First-principles data

Within r2SCAN+rVV10, PdGeF6 (R-3) is found to have an energy to give off F2 of 4.95 eV per molecule and a mass that the first step gives off as F2 of 13.0 %.
Within r²SCAN, CoF₆K₃ (P2₁/c) (species: F2, start: crystal) is found to have an energy to give off F2 of 5.55 eV per molecule and a mass that the first step gives off as F2 of 6.5 %.
Within PBE, F₇RhZn (Imma) (species: F2) is found to have an energy to give off F2 of 1.91 eV per molecule and a mass that the first step gives off as F2 of 6.3 %.
CuTaF8 (C2/m) was studied in r²SCAN, where its energy to give off F2 equals 1.45 eV per molecule and its mass that the first step gives off as F2 equals 2.4 %.